Calculated properties

- Ca3In2Sn (space group Cmmm): r²SCAN width of hyperbolic range 0.08 eV, mean interband ε2 from 800 to 2500 nm 47